Simulation summary

Si2GeO6 (C222)
functional: DFT (PBEsol)
conduction-band effective mass: 0.54 m_e

Mo$_{6}$PtNi (No. 123)
functional: SevenNet-0 (machine-learned potential)
remark: doubtful: it relaxed to a cell whose proportions differ from the given one's by over 8%; without LO-TO splitting
top zone-centre optical mode: 201 cm⁻¹

α-WO$_{3}$ (No. 129), under biaxial strain of +0.75% in the (001) plane
functional: DFT-LDA
remark: doubtful
hole effective mass (harmonic mean over directions): 1.696 m_e

CoPd$_{3}$Ni$_{2}$ (No. 12), uniaxial strain ∥ [001]: -1.5%
functional: DFT-LDA
average volume per atom: 12.3 Å^3/atom

ZnSnO$_{3}$ (No. 155), under 10 GPa pressure
functional: DFT (PBEsol)
(V − V$_{0}$)/V$_{0}$: -5.104 %

ordered Sc$_{0.5}$Al$_{0.25}$Ga$_{0.25}$N (No. 47)
functional: DFT (r2SCAN)
average volume per atom: 10.3 Å^3/atom

ordered LiTa$_{0.5}$Nb$_{0.5}$O$_{3}$ (No. 146)
functional: DFT (r2SCAN)
remark: doubtful
conduction-band effective mass: 3.10 m_e

SrFe$_{4}$O$_{7}$ (No. 15)
functional: DFT (r2SCAN)
net magnetic moment μ: 0.00 Bohr magnetons per atom